Crystal, Symmetry, Case, Method, Nearest Cl–Cu separation [Å], off-centre shift of chlorine relative to its lattice site [Å]
copper, "Fm3̄m, cubic", "Zr-Cl complex formed by replacing two Cu atoms with one Zr and one Cl, separated by 4.59 Å, their lattice sites by 4.37 Å, 2 host atoms adjacent to both, 108-site supercell", r²SCAN, 2.47, 0.20